Calculated properties

| Compound | Case | Method | Energy of mixing from Sc2SeTe2 and Sc2SeS2 as such sheets [meV/atom] |
|---|---|---|---|
| S1 Sc2 Se1 Te1 | sheet | DFT (PBEsol) | 42.56 |